Calculated properties

Al2BiAs (space group I-42d, tetragonal)
functional: derived from a search for surface states (r2SCAN+rVV10)
remark: may differ on a face or cut of like energy; a narrow gap among heavy atoms, without spin-orbit coupling
bulk bandgap retention at the surface with a semilocal functional: 69 %